With MS2, we obtain for cubic germanium(II) telluride (remark: doubtful: the gap is so narrow that the bands may be crossed or inverted) a calculated min. direct gap of 0.140 eV. With rev-vdW-DF2, we obtain for NbSi6C5Ge2 (space group R3m, #160) a mean density of states in a window of roughly ±0.4 eV centred on EF of 0.313 states/eV per atom. With DFT (LDA), we obtain for NaK3S2 (space group Fd-3m, #227) (at the lattice parameters of NaAg3S2) an average nearest-neighbor distance of 2.700 Å and an average K-site bond length (2 nearest neighbors) of 2.698 Å. With DFT (r2SCAN), we obtain for Ga3LuO6 (space group Cm, #8) (remark: doubtful: it includes the strain energy of another functional's geometry) a heat of formation of -2.43 eV/atom.